Calculated properties

tetragonal Lu2Pd2PBiO2 [P4mm]; r²SCAN; formation energy -1.88 eV per atom
orthorhombic BaMgSe2 [Pmmn]; HSE; formation energy -1.82 eV per atom
K2BaMnBr6 [P-3m1]; MACE-MPA-0 (machine-learned potential); formation energy -1.71 eV per atom
hexagonal NaIrTe2 [P63/mmc]; r²SCAN (remark: doubtful: two programs disagree under PBEsol); formation energy -0.54 eV per atom
SrLaN4 [C2]; GGA-PBEsol; formation energy -0.83 eV per atom
MgHgZn2Te4 [I-4]; rev-vdW-DF2; formation energy -0.43 eV per atom
CdHg2MgSSe3 [Pm]; r²SCAN; formation energy -0.69 eV per atom
InAl3AsSb3 [R3m]; PBEsol+SOC (remark: doubtful: it includes the strain energy of another functional's geometry); formation energy -0.14 eV per atom
tetragonal Ag2BC2 [I4/mmm]; r²SCAN; formation energy 1.18 eV per atom
monoclinic Cs3RbTe4 [Pm]; LAK (remark: doubtful: it includes the strain energy of another functional's geometry); formation energy -1.03 eV per atom
orthorhombic RbIO3 [Pmn21]; MACE-MPA-0 (machine-learned potential); formation energy -1.16 eV per atom
trigonal ZnAgCl3 [P-31m]; SevenNet-0 (machine-learned potential); formation energy -0.90 eV per atom